First-principles data

Within PET-OMat-S (machine-learned potential), PdNi₂Al (P4/mmm, #123) (under uniaxial strain of -1.5% in the [001] direction, other dimensions fixed) (remark: without LO-TO splitting) is found to have a highest Γ-point phonon frequency of 311 cm^-1.
Sn₄BN₃ (Pm3̄m, #221) was studied in HSE (remark: without LO-TO splitting), where its highest Γ-point phonon frequency equals 543 cm^-1.
Hf₃CuZn₂ (P4/mmm, #123) was studied in HSE (remark: without LO-TO splitting), where its highest Γ-point phonon frequency equals 172 cm^-1.
RuAu₃ (Cmmm, #65) (cell parameters taken from RuRh₃) was studied in BEEF-vdW (remark: without LO-TO splitting), where its highest Γ-point phonon frequency equals 273 cm^-1.
ordered EuCuSi₀.₅Ge₀.₅ (P6̄m2, #187) was studied in GGA-PBEsol (remark: without LO-TO splitting), where its highest Γ-point phonon frequency equals 301 cm^-1.
Cs3Ag2Cl (P4/mmm) was studied in GGA-PBEsol (remark: without LO-TO splitting), where its highest Γ-point phonon frequency equals 111 cm^-1.
CoNi₅ (P6̄2m, #189) was studied in HSE (remark: doubtful: the run may have ended in a false, metastable or unconverged electronic or spin state; without LO-TO splitting), where its highest Γ-point phonon frequency equals 580 cm^-1.
Cd₅Cu (P4/mmm, #123) was studied in r²SCAN (remark: without LO-TO splitting), where its highest Γ-point phonon frequency equals 150 cm^-1.
Within r²SCAN, TiIrRhIn (I4̄m2, #119) (remark: without LO-TO splitting) is found to have a highest Γ-point phonon frequency of 241 cm^-1.
YCo₂Ge₂ (I4/mmm, #139) ((001) plane strained biaxially by -1.5%) was studied in BEEF-vdW (remark: without LO-TO splitting), where its highest Γ-point phonon frequency equals 305 cm^-1.
Within r²SCAN, B3GaAs4 (P3m1) (remark: without LO-TO splitting) is found to have a highest Γ-point phonon frequency of 677 cm^-1.
Within r²SCAN, MnZnSe2 (R-3m) (remark: not the ground state; without LO-TO splitting) is found to have a highest Γ-point phonon frequency of 203 cm^-1.